Simulation summary

Task: estimate the r2SCAN meta-GGA result for a PtFe₃N(111) slab in Pm3̄m, #221 (N termination above Fe₃Pt and, on the other side, Fe₃Pt termination above N).
Answer: γ_avg 2.00 J/m^2 and mean direction-averaged surface stress (tensile positive) 2.4 N/m

Q: What does r2SCAN meta-GGA give for the (103) surface of Ba2Ag2CoO2Se2 in I4/mmm (ending in CoO over BaAg and, on the other side, ending in BaAg over OSe2)?
A: The γ_avg is 0.59 J/m^2, the filled surface-state position with respect to the VB maximum is 0.33 eV and the mean direction-averaged surface stress (tensile positive) is -0.2 N/m.

Q: What does r2SCAN meta-GGA give for a Pt₄BaSi₄(110) slab in I4/m, #87 (Si termination above Pt and, on the other side, Pt termination above Si)?
A: The γ_avg is 1.07 J/m^2 and the mean direction-averaged surface stress (tensile positive) is 3.5 N/m.

Task: estimate the r2SCAN meta-GGA result for the (0001) surface of SrCa2LaAu4 in R-3m (ending in Sr over Au and, on the other side, ending in Au over Ca).
Answer: γ_avg 0.67 J/m^2 and mean direction-averaged surface stress (tensile positive) 1.1 N/m